| Compound | Symmetry | Functional | Mean imaginary dielectric constant ε₂ due to interband transitions at wavelengths of 800 to 2500 nm |
|---|---|---|---|
| TiTa2Ru5B2 | P4/mbm | r2SCAN | 15 |
| Ba2Ni | P63mc, hexagonal | r2SCAN+rVV10 | 22 |
| Pd4Au3Ge | I4/mmm, tetragonal | r2SCAN | 39 |
| Nb2Se3 | P3m1, trigonal | r2SCAN+rVV10 | 15 |